DD-RSH-CAM run on lanthanum zinc titanate (La₂ZnTiO₆) (P2₁/c), missing oxygen atom (v_O), at (0.34, 0.22, 0.04) on a 4e lattice site finished: transition level above valence band (+2/+1) = 3.78 eV, transition level below conduction band (+2/+1) = 2.12 eV, transition level above valence band (+1/0) = 4.03 eV, transition level below conduction band (+1/0) = 1.87 eV, transition level above valence band (0/-1) = 4.26 eV, transition level below conduction band (0/-1) = 1.64 eV
HSE06 run on Li3BO3 (P21/c), Co on Li's site, site 4e at 0.01 0.23 0.48 finished: transition level above valence band (-1/-2) = 6.88 eV, transition level below conduction band (-1/-2) = 0.39 eV
r2SCAN+rVV10 with HSE06 band edges run on rock-salt CaSe (Fm-3m), Mn on Ca's site finished: transition level above valence band (+1/0) = 0.22 eV, transition level below conduction band (+1/0) = 2.75 eV
HSE06 run on calcium magnesium diphosphate (CaMgP₂O₇) (P1̄), missing calcium atom (v_Ca) (remark: further charges may be stable) finished: transition level above valence band (+2/0) = 0.70 eV, transition level below conduction band (+2/0) = 6.51 eV, transition level above valence band (0/-1) = 0.99 eV, transition level below conduction band (0/-1) = 6.23 eV, transition level above valence band (-1/-2) = 1.25 eV, transition level below conduction band (-1/-2) = 5.97 eV